{"formula": "triclinic Hf4SO7", "sg": "P1", "case": "+2% uniaxial strain parallel to [010]", "xc": "LDA", "mh* (harmonic average over directions) [m0]": 1.465, "strain energy per atom [meV atom⁻¹]": 2.459, "longitudinal stress in uniaxial tension (+) or compression (−) [GPa]": 3.597}
{"formula": "ZrSiC2", "sg": "P3m1", "xc": "GGA-PBE", "remark": "without LO-TO splitting", "highest Γ-point phonon frequency [cm^-1]": 848}
{"formula": "tetragonal ZrS2", "sg": "P4_2/nmc", "xc": "HSE06@PBE", "theoretical minimum direct band gap [eV]": 2.027}
{"formula": "rhombohedral Zn2SeTe", "sg": "R3m", "case": "+1.5% isotropic strain within the (0001) plane", "xc": "PBEsol+D3(BJ)", "remark": "without LO-TO splitting", "highest Γ-point phonon frequency [cm^-1]": 223}
{"formula": "trigonal CaBaSi4", "sg": "P-3m1", "case": "using the BaSrSi4 cell parameters", "xc": "r2SCAN+rVV10", "electronic DOS in a window of about ±0.2 eV centered on the Fermi energy [states/eV per atom]": 0.201}
{"formula": "Cu6Hg3As4S12", "sg": "R3", "case": "+0.5% uniaxial strain along [0001]", "xc": "GGA-PBE", "remark": "doubtful: the gap is so narrow that the bands may be inverted", "mh* (harmonic average over directions) [m0]": 0.207}
{"formula": "cubic NbMg7", "sg": "Fm-3m", "xc": "MACE-MPA-0 (machine-learned potential)", "K0 [GPa]": 49}
{"formula": "cubic Sn7Ge", "sg": "P-43m", "xc": "GGA-PBE", "electronic density of states at the Fermi level N(EF) [states/eV per atom]": 0.085}
{"formula": "YLuSi2O7", "sg": "C2", "xc": "vdW-DF2", "theoretical energy band gap [eV]": 4.69}
{"formula": "tetragonal TiRb3F7", "sg": "P4/mbm", "xc": "r²SCAN", "theoretical energy band gap [eV]": 3.73}
{"formula": "tetragonal Al4CoPt", "sg": "I422", "xc": "r²SCAN", "remark": "doubtful: it includes the strain energy of another functional's geometry", "formation enthalpy [eV atom⁻¹]": -0.51}
{"formula": "cubic Cu4ICl3", "sg": "P-43m", "case": "-2% isotropic strain within the (111) plane", "xc": "GFN1-xTB (tight binding)", "remark": "without LO-TO splitting", "highest Γ-point phonon frequency [cm^-1]": 249}